Simulation summary

1. reaction TiI₄* + H* → TiI₃* + HI* on the Si/Ti-terminated Ti₅Si₃(0001) surface: rev-vdW-DF2 (remark: this method puts whole depositions too far uphill; the program warned about an electronic state) reaction energy relative to isolated adsorbed species, without coadsorbate interactions 1.26 eV
2. Zr in place of one Mo atom 4.0 Å below the stepped Mo(321) surface: rev-vdW-DF2 (remark: this method missed its lab check on pure metals) ΔE_sub (Zr from Zr(s), Mo to Mo(s)) -0.21 eV
3. YAl₃N₄ in Cm, monoclinic, Ce substituting for Y, ordered alloy: r2SCAN with HSE06 band edges (remark: such peaks were too low in GaN; not checked against measurements) peak emission energy Eem for hole capture at charge 0 (if radiative) 2.03 eV
4. the aqueous cleavage of the Si-N bond of SiF3-NHSi(OH)3 (a cluster model of silicon nitride) by H3PO4, 3 further explicit waters, etchant at 1 mol/L, associative path: ωB97M-V/SMD//B3LYP-D4 (remark: this method missed its lab check; the vibrations don't confirm a saddle) G(TS1) − G(separated reactants) for Si–O formation at 25 °C 23.0 kJ/mol
5. 4H-silicon carbide, Cl substituting for C paired with Ga substituting for Si, polytype: 4H, charge: -1, symmetry: C1 (almost Cs): r2SCAN defect bond length d_Cl-Si (shortest) 2.164 Å, net integrated spin magnetization 1 μ_B
6. gallium antimonide (GaSb) in F4̄3m, cubic, tensile axis [100], superimposed isotropic tension held at 2 GPa, remaining stresses relaxed, with the hydrostatically expanded crystal as the stress and strain reference: r2SCAN lateral strain normal to both the tensile axis and [010] at 30% elongation -4.2 %, lateral strain normal to both the tensile axis and [010] at 32.5% elongation -4.7 %, lateral strain normal to both the tensile axis and [010] at 35% elongation -5.8 %
7. CoAl in Pm-3m, in tension along [221], other stresses relaxed: r2SCAN tensile modulus at low strain 372 GPa
8. hexagonal lanthanum oxide, Fe substituting for La, spin-polarized, total moment 4 μB at charge state -1 and 3 μB at charge state -2: HSE06 (remark: it has rearranged away from the named sites; the host also self-traps holes; such energies were too low in their lab check) vertical emission energy for radiative hole capture at charge state -2 2.71 eV
9. clean p(2×2)-reconstructed Si(100) surface with asymmetric dimers, band of the rock of CH3 bonded to Si (mixed with the antisymmetric Si-C stretch of CH3 bonded to Si; the 2nd highest in wavenumber of 3 such; one mode per cell) at the reacting site after the step SiMe3Cl → SiMe3* + Cl*, computational cell 1.2 nm² in area: r2SCAN+rVV10 (remark: the product may have lower forms) harmonic vibrational frequency 738 1/cm
10. single Cd atom on freestanding 1H-WSe₂ monolayer with two adjacent Se vacancies in the top Se layer: rev-vdW-DF2 on r2SCAN+rVV10 geometries (remark: not checked against measurements; assumes that the spin changes freely) energy barrier for penetration through the sheet from above, measured from the landing site 4.00 eV, through-sheet diffusion barrier from below, starting at the landing site 4.18 eV
11. outward diffusion of H at the Al-terminated γ-TiAl(110) surface, indices of the four-atom cell, the most weakly bound atom of an adsorbed layer of 10.2 H atoms/nm² (7 per cell), with the others left on the surface, from its most stable site up to 2.15 Å deep to that on the surface, no tunneling: BEEF-vdW + harmonic transition-state theory on rescaled rev-vdW-DF2 geometries and vibrations (remark: not checked against measurements; rough, as the saddle is mainly a motion of other atoms) common logarithm of the first-order rate constant (s⁻¹) at 200 °C 4.5, common logarithm of the first-order rate constant (s⁻¹) at 300 °C 5.9, common logarithm of the first-order rate constant (s⁻¹) at 400 °C 6.9
12. OsAl in Pm3̄m, cubic, Rh substituting for Os, chemical potentials bounded by the elemental phases or spontaneous vacancy formation, competing compounds not considered: PBEsol on r2SCAN geometries (remark: not checked against measurements) Rh impurity formation energy in the Os-rich limit, referenced to bulk Rh -1.44 eV, Rh impurity formation energy in the Al-rich limit, referenced to bulk Rh -2.15 eV
13. Si0.5Ge0.5(100)-(2×1), with one H on each dimer atom, Cl atom (bonded to Ta; Cl-Ta 2.26 Å) of intact adsorbed TaCl5, coverage 0.82 per nm²: PBEsol ΔSCF on r2SCAN+rVV10 geometries (remark: not checked against measurements; one random arrangement of the alloy) Cl 2p3/2 CLS relative to gas-phase TaCl₅ (Cl bonded to Ta, averaged over 5 atoms) -1.65 eV
14. magnesium oxide (MgO), Pd substituting for Mg, N_defect = 1e20 cm^-3, charge state +2, free-carrier scattering omitted: HSE06 (partly with r2SCAN force constants) + T-matrix and Boltzmann transport (remark: the same calculation in r2SCAN missed its lab check on dopants that give free carriers; the defect's scattering is probably a little low) loss of lattice thermal conductivity (LTC) at 300 K 25 %, increase in thermal resistivity at 300 K 6.1 m K/kW
15. reaction Ir(CH2CHCHCH2)(Cp)* → Ir(CH2CHCHCH2)* + (Cp)* on Ir(211) precovered with 5.5 H per nm², slab area 1.82 × 10⁻¹⁴ cm² per cell: RPBE//rev-vdW-DF2 (remark: the barrier may be far too high, as the path may not begin at the reactant's lowest pose; the clean surface was searched harder than the layer; DFT didn't follow the whole path; the clean surface's value is doubtful; it binds differently on the clean surface) transition-state energy relative to that on the clean surface, both referenced to the gas phase 2.62 eV
16. α-cristobalite SiO2(101) with 4.9 single silanols per nm², band of the bend of OH bonded to Si (the lower in wavenumber of 2 such; 2 modes per cell) at the reacting site before the step Al-O-H* + HfCl4 → Al-O-HfCl3* + HCl (earlier: AlMe3 monomer binds at O-H and loses Me as CH4, then H2O replaces the grafted group's Me with OH, releasing CH4 (twice)), 1.6 nm² cell: PBEsol (remark: not checked against measurements; less sure, as it couples to atoms that were held) out-of-plane IR intensity per cell 27 km/mol